According to r²SCAN, monoclinic Ba3Fe2PtO9 [C2/m, No. 12] has a closest Fe–O contact distance of 1.84 Å, a closest Pt–O contact distance of 2.01 Å and a closest Ba–O contact distance of 2.76 Å. According to r2SCAN+rVV10, GeSb4S7 [P21/m] has a closest Ge–S contact distance of 2.42 Å and a closest Sb–S contact distance of 2.46 Å. According to r²SCAN, monoclinic Ba5SrO6 [C2/m, No. 12] has a closest Sr–O contact distance of 2.65 Å and a closest Ba–O contact distance of 2.71 Å. At the r²SCAN level, Cu12As4S13 [I-43m] shows a closest Cu–S contact distance of 2.22 Å and a closest As–S contact distance of 2.28 Å.